DFT results

| crystal | space group | case | method | remark | result | experiment |
|---|---|---|---|---|---|---|
| 8H-SiC | - | P_C (site 2 of 4), P doping level: 12.5% | rSCAN | doubtful | net magnetic moment of the simulation cell (spin only) 0.205 μB; highest spin moment of any atom 0.014 μB | - |
| monoclinic Sn₃ZrS₈ | C2/m, #12 | - | SevenNet-l3i5+D3(BJ) (machine-learned potential) | without LO-TO splitting | ω_max(Γ) 333 cm^-1 | - |
| ferrite (Fe) | - | (110)-oriented surface, 16.0 Å thick film | optB88-vdW | - | E_vac − EF 4.7 eV | work function 5 eV (single crystal, (110) face, clean surface) |
| trigonal Al₂NP(11-20) | P3m1, #156 | 6.9 Å thick film | rSCAN | - | calculated Eg^dir 1.929 eV | - |